Computed values

MS-B86bl predicts that AgTeF6 (Fm-3m) has a volume of 20.8 Å³/atom.

PBEsol gives La$_{2}$AuCu (Fm$\bar{3}$m) a volume of 24.6 Å³/atom.